Relaxed structures from a DFT study of a neutral Al atom on Si's site in clean Si(001)-2×1, strained by −1.5% in its plane

They can include metastable forms and reference structures, such as a clean host or a free molecule. Learned potentials proposed many of the starting structures, and made any amorphous part.

A slab (AlH32Si223, net moment 1 μB), relaxed in r2SCAN+rVV10 with the first 64 atoms held:
256
Lattice="15.1441 0 0 0 15.1441 0 0 0 32.5" pbc="T T F"
H 1.122 1.893 6
H 2.664 1.893 6
H 4.908 1.893 6
H 6.45 1.893 6
H 8.694 1.893 6
H 10.236 1.893 6
H 12.48 1.893 6
H 14.022 1.893 6
H 1.122 5.679 6
H 2.664 5.679 6
H 4.908 5.679 6
H 6.45 5.679 6
H 8.694 5.679 6
H 10.236 5.679 6
H 12.48 5.679 6
H 14.022 5.679 6
H 1.122 9.465 6
H 2.664 9.465 6
H 4.908 9.465 6
H 6.45 9.465 6
H 8.694 9.465 6
H 10.236 9.465 6
H 12.48 9.465 6
H 14.022 9.465 6
H 1.122 13.251 6
H 2.664 13.251 6
H 4.908 13.251 6
H 6.45 13.251 6
H 8.694 13.251 6
H 10.236 13.251 6
H 12.48 13.251 6
H 14.022 13.251 6
Si 0 1.893 6.98
Si 3.786 1.893 6.98
Si 7.572 1.893 6.98
Si 11.358 1.893 6.98
Si 0 5.679 6.98
Si 3.786 5.679 6.98
Si 7.572 5.679 6.98
Si 11.358 5.679 6.98
Si 0 9.465 6.98
Si 3.786 9.465 6.98
Si 7.572 9.465 6.98
Si 11.358 9.465 6.98
Si 0 13.251 6.98
Si 3.786 13.251 6.98
Si 7.572 13.251 6.98
Si 11.358 13.251 6.98
Si 0 0 8.354
Si 3.786 0 8.354
Si 7.572 0 8.354
Si 11.358 0 8.354
Si 0 3.786 8.354
Si 3.786 3.786 8.354
Si 7.572 3.786 8.354
Si 11.358 3.786 8.354
Si 0 7.572 8.354
Si 3.786 7.572 8.354
Si 7.572 7.572 8.354
Si 11.358 7.572 8.354
Si 0 11.358 8.354
Si 3.786 11.358 8.354
Si 7.572 11.358 8.354
Si 11.358 11.358 8.354
Si 1.893 0 9.723
Si 5.679 0 9.73
Si 9.465 0 9.722
Si 13.251 0 9.73
Si 1.893 3.786 9.723
Si 5.679 3.787 9.729
Si 9.465 3.786 9.722
Si 13.251 3.787 9.729
Si 1.893 7.572 9.722
Si 5.679 7.572 9.729
Si 9.465 7.572 9.722
Si 13.251 7.572 9.729
Si 1.893 11.358 9.723
Si 5.679 11.358 9.729
Si 9.465 11.358 9.722
Si 13.251 11.358 9.729
Si 1.893 1.893 11.094
Si 5.68 1.894 11.105
Si 9.465 1.894 11.092
Si 13.25 1.894 11.105
Si 1.894 5.679 11.093
Si 5.68 5.679 11.106
Si 9.465 5.679 11.092
Si 13.251 5.679 11.106
Si 1.894 9.465 11.093
Si 5.68 9.465 11.106
Si 9.465 9.465 11.092
Si 13.25 9.465 11.106
Si 1.893 13.251 11.094
Si 5.68 13.25 11.106
Si 9.465 13.251 11.092
Si 13.25 13.25 11.106
Si 0.006 1.895 12.473
Si 3.78 1.894 12.473
Si 7.58 1.894 12.473
Si 11.349 1.894 12.473
Si 0.007 5.68 12.472
Si 3.779 5.68 12.473
Si 7.581 5.679 12.474
Si 11.349 5.68 12.473
Si 0.007 9.464 12.472
Si 3.779 9.465 12.473
Si 7.581 9.464 12.474
Si 11.349 9.465 12.473
Si 0.006 13.249 12.473
Si 7.581 13.25 12.473
Si 3.78 13.251 12.473
Si 11.349 13.25 12.473
Si 0.004 0 13.844
Si 3.775 0 13.846
Si 7.582 0 13.846
Si 11.339 0 13.845
Si 0.016 3.788 13.848
Si 3.779 3.787 13.848
Si 7.59 3.787 13.848
Si 11.348 3.787 13.848
Si 0.008 7.572 13.847
Si 3.772 7.572 13.848
Si 7.582 7.572 13.849
Si 11.339 7.572 13.848
Si 0.016 11.355 13.848
Si 3.779 11.358 13.848
Si 7.59 11.356 13.848
Si 11.348 11.357 13.848
Si 1.888 0 15.234
Si 5.68 0 15.198
Si 9.46 0 15.247
Si 13.242 0 15.195
Si 1.899 3.788 15.246
Si 5.686 3.788 15.197
Si 13.254 3.789 15.197
Si 1.889 7.572 15.245
Si 5.677 7.572 15.199
Si 13.244 7.572 15.195
Si 1.898 11.356 15.246
Si 5.686 11.356 15.197
Si 13.254 11.355 15.197
Si 9.47 3.788 15.251
Si 9.46 7.572 15.251
Si 9.47 11.356 15.25
Si 1.893 1.888 16.62
Si 5.685 1.895 16.561
Si 9.465 1.893 16.632
Si 13.247 1.895 16.558
Si 1.895 5.682 16.631
Si 5.683 5.68 16.564
Si 9.463 5.68 16.638
Si 13.245 5.682 16.563
Si 1.895 9.463 16.631
Si 5.683 9.464 16.565
Si 9.463 9.464 16.638
Si 13.245 9.462 16.563
Si 5.685 13.249 16.56
Si 13.247 13.249 16.558
Si 1.892 13.256 16.62
Si 9.465 13.251 16.632
Si 3.82 1.887 17.957
Si 7.54 1.899 17.976
Si 11.393 1.896 17.972
Si 15.109 1.889 17.959
Si 3.825 5.683 17.971
Si 7.536 5.681 17.981
Si 11.391 5.684 17.981
Si 15.106 5.679 17.965
Si 3.824 9.461 17.972
Si 7.536 9.463 17.981
Si 11.391 9.459 17.98
Si 15.106 9.466 17.965
Si 7.54 13.245 17.975
Si 11.393 13.247 17.971
Si 3.82 13.257 17.957
Si 15.109 13.257 17.959
Si 3.869 0 19.337
Si 7.54 0 19.342
Si 11.445 -0.001 19.339
Si 15.113 0.001 19.339
Si 3.814 3.778 19.327
Si 15.068 3.78 19.329
Si 15.109 7.573 19.338
Si 3.814 11.367 19.327
Si 15.067 11.366 19.329
Si 7.5 3.79 19.359
Si 11.384 3.789 19.351
Si 3.876 7.572 19.355
Si 7.54 7.572 19.362
Si 11.422 7.572 19.369
Si 7.499 11.354 19.359
Si 11.384 11.354 19.35
Si 1.923 0.002 20.597
Si 1.866 3.784 20.592
Si 9.444 3.806 20.635
Si 1.918 7.573 20.598
Si 9.444 11.335 20.635
Si 1.865 11.364 20.592
Si 9.499 15.143 20.593
Si 9.48 7.571 20.65
Si 5.708 0 20.823
Si 13.285 0 20.826
Si 5.634 3.776 20.812
Si 13.23 3.772 20.809
Si 13.281 7.572 20.826
Si 5.634 11.369 20.812
Si 13.23 11.371 20.808
Si 5.714 7.573 20.851
Si 1.895 1.895 21.948
Si 1.888 5.677 21.943
Si 1.888 9.47 21.942
Si 1.894 13.253 21.949
Si 9.472 1.887 21.95
Si 9.416 5.688 22.021
Si 9.416 9.453 22.021
Si 9.472 13.254 21.95
Si 5.677 1.89 22.236
Si 13.254 1.892 22.239
Si 5.669 5.648 22.234
Si 13.276 5.66 22.215
Si 5.669 9.497 22.235
Si 13.275 9.484 22.214
Si 5.677 13.254 22.237
Si 13.254 13.252 22.239
Si 3.685 1.781 23.505
Si 11.262 1.772 23.507
Si 0.105 2.004 23.502
Si 7.677 1.977 23.496
Si 7.611 5.498 23.545
Si 0.105 5.556 23.502
Si 11.304 5.726 23.495
Si 3.678 5.785 23.491
Si 3.677 9.361 23.491
Si 11.304 9.42 23.495
Si 0.105 9.584 23.5
Si 7.612 9.647 23.545
Si 0.103 13.136 23.503
Si 7.677 13.167 23.495
Si 3.685 13.364 23.505
Si 11.262 13.374 23.508
Si 8.584 0 24.229
Si 2.79 3.784 24.245
Si 10.333 3.755 24.249
Si 0.984 7.57 24.234
Si 2.788 11.361 24.246
Si 0.992 15.142 24.244
Si 10.336 11.392 24.252
Al 8.327 7.572 24.468
Si 10.76 7.573 24.799
Si 3.202 0 25.001
Si 10.791 0.001 25.018
Si 8.133 3.721 25.014
Si 0.58 3.78 25.008
Si 3.198 7.572 24.981
Si 0.577 11.36 25.006
Si 8.134 11.424 25.014

A slab (AlH32Si223, net moment 1 μB), relaxed in r2SCAN+rVV10 with the first 64 atoms held:
256
Lattice="15.1441 0 0 0 15.1441 0 0 0 32.5" pbc="T T F"
H 1.122 1.893 6
H 2.664 1.893 6
H 4.908 1.893 6
H 6.45 1.893 6
H 8.694 1.893 6
H 10.236 1.893 6
H 12.48 1.893 6
H 14.022 1.893 6
H 1.122 5.679 6
H 2.664 5.679 6
H 4.908 5.679 6
H 6.45 5.679 6
H 8.694 5.679 6
H 10.236 5.679 6
H 12.48 5.679 6
H 14.022 5.679 6
H 1.122 9.465 6
H 2.664 9.465 6
H 4.908 9.465 6
H 6.45 9.465 6
H 8.694 9.465 6
H 10.236 9.465 6
H 12.48 9.465 6
H 14.022 9.465 6
H 1.122 13.251 6
H 2.664 13.251 6
H 4.908 13.251 6
H 6.45 13.251 6
H 8.694 13.251 6
H 10.236 13.251 6
H 12.48 13.251 6
H 14.022 13.251 6
Si 0 1.893 6.98
Si 3.786 1.893 6.98
Si 7.572 1.893 6.98
Si 11.358 1.893 6.98
Si 0 5.679 6.98
Si 3.786 5.679 6.98
Si 7.572 5.679 6.98
Si 11.358 5.679 6.98
Si 0 9.465 6.98
Si 3.786 9.465 6.98
Si 7.572 9.465 6.98
Si 11.358 9.465 6.98
Si 0 13.251 6.98
Si 3.786 13.251 6.98
Si 7.572 13.251 6.98
Si 11.358 13.251 6.98
Si 0 0 8.354
Si 3.786 0 8.354
Si 7.572 0 8.354
Si 11.358 0 8.354
Si 0 3.786 8.354
Si 3.786 3.786 8.354
Si 7.572 3.786 8.354
Si 11.358 3.786 8.354
Si 0 7.572 8.354
Si 3.786 7.572 8.354
Si 7.572 7.572 8.354
Si 11.358 7.572 8.354
Si 0 11.358 8.354
Si 3.786 11.358 8.354
Si 7.572 11.358 8.354
Si 11.358 11.358 8.354
Si 1.893 0 9.723
Si 5.679 0 9.729
Si 9.465 0 9.722
Si 13.251 0 9.73
Si 1.893 3.786 9.723
Si 5.679 3.786 9.729
Si 9.465 3.786 9.722
Si 13.251 3.787 9.729
Si 1.893 7.572 9.723
Si 5.679 7.572 9.729
Si 9.465 7.572 9.722
Si 13.251 7.572 9.73
Si 1.893 11.358 9.723
Si 5.679 11.358 9.729
Si 9.465 11.358 9.722
Si 13.251 11.357 9.729
Si 1.893 1.893 11.094
Si 5.68 1.894 11.105
Si 9.465 1.893 11.092
Si 13.25 1.894 11.105
Si 1.893 5.679 11.094
Si 5.68 5.679 11.106
Si 9.465 5.679 11.092
Si 13.251 5.679 11.106
Si 1.893 9.465 11.094
Si 5.68 9.465 11.106
Si 9.465 9.465 11.092
Si 13.251 9.465 11.106
Si 1.893 13.251 11.094
Si 5.68 13.25 11.105
Si 9.465 13.251 11.092
Si 13.25 13.25 11.105
Si 0.005 1.894 12.473
Si 3.78 1.894 12.473
Si 7.581 1.894 12.473
Si 11.349 1.894 12.473
Si 0.007 5.679 12.474
Si 3.78 5.68 12.473
Si 7.581 5.679 12.473
Si 11.35 5.68 12.474
Si 0.007 9.465 12.474
Si 3.779 9.465 12.473
Si 7.581 9.465 12.474
Si 11.35 9.465 12.474
Si 0.005 13.25 12.473
Si 7.581 13.25 12.473
Si 3.781 13.251 12.473
Si 11.349 13.251 12.473
Si 0.008 0 13.845
Si 3.781 0 13.846
Si 7.59 0 13.845
Si 11.347 0 13.846
Si 0.007 3.786 13.849
Si 3.772 3.787 13.847
Si 7.582 3.786 13.848
Si 11.34 3.787 13.848
Si 0.015 7.572 13.849
Si 3.78 7.572 13.848
Si 7.591 7.572 13.848
Si 11.349 7.572 13.849
Si 0.007 11.357 13.849
Si 3.772 11.358 13.847
Si 7.583 11.357 13.848
Si 11.34 11.358 13.848
Si 1.894 0 15.233
Si 5.689 0 15.197
Si 9.469 0 15.247
Si 13.248 0 15.2
Si 1.89 3.786 15.244
Si 5.677 3.788 15.197
Si 13.244 3.787 15.197
Si 1.899 7.572 15.245
Si 5.688 7.572 15.198
Si 13.254 7.572 15.199
Si 1.89 11.358 15.245
Si 5.677 11.356 15.197
Si 13.244 11.357 15.197
Si 9.461 3.787 15.25
Si 9.471 7.572 15.251
Si 9.461 11.357 15.25
Si 1.889 1.887 16.619
Si 5.683 1.894 16.56
Si 9.464 1.892 16.632
Si 13.242 1.895 16.563
Si 1.895 5.68 16.629
Si 5.686 5.68 16.564
Si 9.469 5.68 16.637
Si 13.248 5.679 16.563
Si 1.896 9.464 16.629
Si 5.687 9.464 16.564
Si 9.469 9.464 16.637
Si 13.248 9.466 16.563
Si 5.683 13.25 16.561
Si 13.242 13.249 16.564
Si 1.889 13.257 16.619
Si 9.463 13.252 16.632
Si 3.818 1.884 17.955
Si 7.538 1.897 17.975
Si 11.386 1.898 17.979
Si 15.107 1.889 17.96
Si 3.827 5.678 17.967
Si 7.542 5.682 17.98
Si 11.395 5.681 17.98
Si 15.109 5.68 17.966
Si 3.827 9.465 17.967
Si 7.542 9.464 17.979
Si 11.395 9.463 17.98
Si 15.109 9.465 17.965
Si 7.538 13.248 17.976
Si 11.386 13.246 17.98
Si 3.818 13.26 17.955
Si 15.107 13.256 17.96
Si 3.818 0 19.341
Si 7.486 0 19.345
Si 11.386 0 19.348
Si 15.061 0 19.338
Si 3.858 3.773 19.324
Si 15.111 3.78 19.33
Si 3.827 7.572 19.343
Si 15.065 7.572 19.339
Si 3.858 11.371 19.324
Si 15.111 11.364 19.33
Si 7.549 3.789 19.356
Si 11.426 3.791 19.361
Si 7.51 7.572 19.36
Si 11.394 7.572 19.359
Si 7.549 11.356 19.356
Si 11.426 11.353 19.361
Si 1.863 0 20.598
Si 9.429 0 20.604
Si 1.918 3.781 20.591
Si 9.49 3.809 20.648
Si 1.869 7.572 20.595
Si 9.449 7.572 20.64
Si 9.49 11.336 20.648
Si 1.918 11.362 20.591
Si 5.646 0 20.83
Si 13.222 0 20.824
Si 5.694 3.763 20.801
Si 13.288 3.778 20.816
Si 5.66 7.572 20.828
Si 13.234 7.572 20.83
Si 5.694 11.381 20.801
Si 13.288 11.366 20.816
Si 1.894 1.893 21.948
Si 1.892 5.675 21.94
Si 1.892 9.469 21.941
Si 1.894 13.25 21.947
Si 9.462 1.889 21.968
Si 9.493 5.703 22.023
Si 9.493 9.442 22.023
Si 9.463 13.256 21.968
Si 5.681 1.891 22.247
Si 13.257 1.89 22.237
Si 5.645 5.649 22.201
Si 13.263 5.662 22.226
Si 5.644 9.495 22.201
Si 13.264 9.482 22.226
Si 5.682 13.253 22.247
Si 13.257 13.254 22.236
Si 7.668 1.743 23.53
Si 0.104 1.78 23.504
Si 3.683 2.007 23.505
Si 11.268 1.993 23.509
Si 3.676 5.556 23.494
Si 7.597 5.62 23.497
Si 11.307 5.619 23.53
Si 0.105 5.785 23.491
Si 0.105 9.356 23.492
Si 7.597 9.524 23.497
Si 11.307 9.526 23.53
Si 3.677 9.591 23.495
Si 3.683 13.14 23.504
Si 11.268 13.153 23.509
Si 0.105 13.362 23.504
Si 7.669 13.4 23.53
Si 2.794 0.001 24.246
Si 8.626 3.707 24.227
Si 0.995 3.785 24.244
Si 2.803 7.573 24.226
Si 0.995 11.357 24.244
Si 8.626 11.436 24.226
Si 10.366 0.001 24.26
Al 8.59 7.572 24.475
Si 10.985 7.573 24.765
Si 0.584 -0.001 25
Si 8.154 0 25.044
Si 3.207 3.785 25.005
Si 10.825 3.791 24.982
Si 0.593 7.571 24.98
Si 3.207 11.362 25.006
Si 10.824 11.355 24.981

A slab (AlH32Si223, net moment 1 μB), relaxed in r2SCAN+rVV10 with the first 64 atoms held:
256
Lattice="15.1441 0 0 0 15.1441 0 0 0 32.5" pbc="T T F"
H 1.122 1.893 6
H 2.664 1.893 6
H 4.908 1.893 6
H 6.45 1.893 6
H 8.694 1.893 6
H 10.236 1.893 6
H 12.48 1.893 6
H 14.022 1.893 6
H 1.122 5.679 6
H 2.664 5.679 6
H 4.908 5.679 6
H 6.45 5.679 6
H 8.694 5.679 6
H 10.236 5.679 6
H 12.48 5.679 6
H 14.022 5.679 6
H 1.122 9.465 6
H 2.664 9.465 6
H 4.908 9.465 6
H 6.45 9.465 6
H 8.694 9.465 6
H 10.236 9.465 6
H 12.48 9.465 6
H 14.022 9.465 6
H 1.122 13.251 6
H 2.664 13.251 6
H 4.908 13.251 6
H 6.45 13.251 6
H 8.694 13.251 6
H 10.236 13.251 6
H 12.48 13.251 6
H 14.022 13.251 6
Si 0 1.893 6.98
Si 3.786 1.893 6.98
Si 7.572 1.893 6.98
Si 11.358 1.893 6.98
Si 0 5.679 6.98
Si 3.786 5.679 6.98
Si 7.572 5.679 6.98
Si 11.358 5.679 6.98
Si 0 9.465 6.98
Si 3.786 9.465 6.98
Si 7.572 9.465 6.98
Si 11.358 9.465 6.98
Si 0 13.251 6.98
Si 3.786 13.251 6.98
Si 7.572 13.251 6.98
Si 11.358 13.251 6.98
Si 0 0 8.354
Si 3.786 0 8.354
Si 7.572 0 8.354
Si 11.358 0 8.354
Si 0 3.786 8.354
Si 3.786 3.786 8.354
Si 7.572 3.786 8.354
Si 11.358 3.786 8.354
Si 0 7.572 8.354
Si 3.786 7.572 8.354
Si 7.572 7.572 8.354
Si 11.358 7.572 8.354
Si 0 11.358 8.354
Si 3.786 11.358 8.354
Si 7.572 11.358 8.354
Si 11.358 11.358 8.354
Si 1.893 -0.001 9.723
Si 5.68 0 9.73
Si 9.465 0 9.722
Si 13.251 0 9.729
Si 1.893 3.787 9.722
Si 5.679 3.787 9.729
Si 9.465 3.786 9.722
Si 13.251 3.786 9.73
Si 1.893 7.572 9.723
Si 5.68 7.571 9.729
Si 9.465 7.572 9.722
Si 13.251 7.571 9.729
Si 1.893 11.359 9.724
Si 5.679 11.358 9.73
Si 9.465 11.358 9.722
Si 13.251 11.358 9.73
Si 1.894 1.894 11.092
Si 5.681 1.894 11.105
Si 9.465 1.894 11.092
Si 13.25 1.893 11.106
Si 1.893 5.679 11.095
Si 5.68 5.679 11.107
Si 9.465 5.679 11.093
Si 13.25 5.679 11.107
Si 1.894 9.465 11.092
Si 5.681 9.464 11.105
Si 9.465 9.465 11.092
Si 13.25 9.464 11.105
Si 1.893 13.251 11.097
Si 5.68 13.251 11.106
Si 9.464 13.251 11.092
Si 13.249 13.251 11.106
Si 0.008 1.894 12.47
Si 3.78 1.895 12.471
Si 7.581 1.894 12.473
Si 11.349 1.895 12.473
Si 0.006 5.679 12.474
Si 3.78 5.679 12.475
Si 7.581 5.678 12.475
Si 11.349 5.679 12.474
Si 0.007 9.463 12.471
Si 3.781 9.464 12.472
Si 7.581 9.463 12.473
Si 11.349 9.465 12.473
Si 0.004 13.252 12.474
Si 3.782 13.251 12.476
Si 7.58 13.251 12.475
Si 11.348 13.252 12.474
Si 0.006 0.003 13.846
Si 3.774 0.004 13.846
Si 7.582 0.001 13.847
Si 11.338 0.002 13.847
Si 0.015 3.784 13.847
Si 3.78 3.786 13.848
Si 7.59 3.785 13.849
Si 11.347 3.787 13.849
Si 0.007 7.572 13.848
Si 3.772 7.573 13.848
Si 7.582 7.571 13.849
Si 11.338 7.572 13.848
Si 0.014 11.356 13.844
Si 3.783 11.355 13.848
Si 7.59 11.355 13.847
Si 11.347 11.358 13.847
Si 5.678 0.004 15.199
Si 13.242 0.011 15.194
Si 1.898 3.783 15.244
Si 5.687 3.785 15.199
Si 13.254 3.788 15.196
Si 1.889 7.571 15.244
Si 5.676 7.571 15.2
Si 13.243 7.575 15.197
Si 1.898 11.355 15.238
Si 5.69 11.351 15.201
Si 9.469 11.355 15.25
Si 13.253 11.358 15.194
Si 1.889 15.142 15.239
Si 9.459 0.005 15.25
Si 9.468 3.787 15.253
Si 9.459 7.571 15.252
Si 13.259 13.258 16.546
Si 1.889 1.888 16.625
Si 5.686 1.895 16.569
Si 9.461 1.896 16.641
Si 13.235 1.901 16.568
Si 1.894 5.676 16.626
Si 5.681 5.678 16.563
Si 9.462 5.68 16.64
Si 13.249 5.682 16.559
Si 1.892 9.465 16.624
Si 5.689 9.458 16.572
Si 9.463 9.463 16.639
Si 13.24 9.467 16.564
Si 1.903 13.247 16.619
Si 5.683 13.25 16.555
Si 9.465 13.252 16.628
Si 3.818 1.876 17.962
Si 7.539 1.903 17.991
Si 11.381 1.914 17.993
Si 15.1 1.896 17.961
Si 3.821 5.669 17.967
Si 7.533 5.677 17.981
Si 11.396 5.684 17.973
Si 15.109 5.683 17.962
Si 3.821 9.457 17.963
Si 7.545 9.451 17.994
Si 11.387 9.465 17.985
Si 15.104 9.471 17.959
Si 3.828 13.236 17.964
Si 7.536 13.248 17.967
Si 11.404 13.264 17.952
Si 15.119 13.254 17.951
Si 11.441 0.002 19.34
Si 3.807 3.766 19.33
Si 15.051 3.789 19.332
Si 3.862 7.566 19.334
Si 15.109 7.579 19.331
Si 3.832 11.345 19.343
Si 7.497 11.359 19.349
Si 11.403 11.382 19.33
Si 15.078 11.367 19.327
Si 3.87 15.126 19.337
Si 7.539 15.139 19.345
Si 15.121 15.142 19.326
Si 7.491 3.798 19.374
Si 11.358 3.814 19.376
Si 7.546 7.552 19.379
Si 11.429 7.565 19.361
Si 9.495 0.01 20.602
Si 1.852 3.774 20.588
Si 1.914 7.573 20.592
Si 1.875 11.35 20.595
Si 9.454 11.403 20.589
Si 1.925 15.139 20.596
Si 9.415 3.884 20.677
Si 9.502 7.556 20.656
Si 5.623 3.771 20.823
Si 13.216 3.8 20.823
Si 5.689 7.555 20.826
Si 13.287 7.58 20.821
Si 5.658 11.33 20.837
Si 13.239 11.377 20.803
Si 5.708 15.115 20.826
Si 13.295 15.14 20.807
Si 1.896 1.887 21.949
Si 9.489 1.929 21.918
Si 1.837 5.672 21.925
Si 9.488 9.504 21.905
Si 1.901 13.244 21.941
Si 1.91 9.461 21.953
Si 9.471 13.277 21.987
Si 9.431 5.732 22.148
Si 5.658 1.866 22.226
Si 13.28 1.89 22.206
Si 5.586 5.659 22.219
Si 13.266 5.692 22.244
Si 13.285 9.491 22.208
Si 13.266 13.257 22.233
Si 5.704 9.434 22.253
Si 5.687 13.222 22.25
Si 7.685 1.796 23.432
Si 11.287 1.804 23.44
Si 11.289 9.437 23.441
Si 3.68 1.763 23.516
Si 0.104 2.003 23.502
Si 0.091 5.565 23.504
Si 3.609 5.78 23.459
Si 3.703 9.331 23.513
Si 7.744 9.484 23.456
Si 0.113 9.584 23.499
Si 0.114 13.136 23.496
Si 3.685 13.341 23.501
Si 11.288 13.403 23.525
Si 11.34 5.855 23.579
Si 7.659 13.017 23.555
Al 7.427 5.53 23.776
Si 2.77 3.769 24.236
Si 0.985 7.572 24.24
Si 2.796 11.334 24.244
Si 10.373 11.406 24.241
Si 8.626 14.982 24.216
Si 0.994 15.142 24.243
Si 10.539 3.814 24.28
Si 8.59 7.505 24.343
Si 8.307 3.567 24.813
Si 10.821 0.05 25.002
Si 0.563 3.781 25.003
Si 3.193 7.544 24.993
Si 10.834 7.691 24.957
Si 8.17 11.239 25.013
Si 0.585 11.358 25.002
Si 3.204 15.122 25.003
